Calculated properties

With r2SCAN meta-GGA, we obtain for an O atom (neighbours Ga at 1.80 Å (which has 3 O), Zn at 1.98 Å (4 O), In at 2.20 Å (4 O); 2.89 Å from the defect) at an O vacancy holding one H (charge 0; as H on metal; the missing O was bonded to 1 In, 2 Ga and 1 Zn; nearest metals Ga at 1.8 Å, In at 2.5 Å, Ga at 2.6 Å, Zn at 2.6 Å and Zn at 3.3 Å) in low-density a-InGaZnO₄ (ρ = 5.53 g/cm³) (remark: not checked against measurements; a learned potential made the glass; it may ionize in a larger cell; this form is never the stable one in HSE06) an isotropic ¹⁷O hyperfine constant a_iso of -42.9 MHz, a principal ¹⁷O hyperfine coupling constant of smallest magnitude of -33.1 MHz, a ¹⁷O hyperfine tensor eigenvalue of second-largest magnitude of -33.1 MHz and a largest-magnitude principal value of the ¹⁷O hyperfine tensor of -62.6 MHz.